crystal & symmetry & theory & result \\
\hline
Na6CoS4 & #186 & DFT (r2SCAN) & mean Na on-site force constant 39 N/m; mean Co on-site force constant 129 N/m; mean S on-site force constant 86 N/m \\
SrRh4As12 & #204 & DFT (r2SCAN) & phonon energy ħω below which 50% of the resistivity ρ(77 K) arises 16 meV \\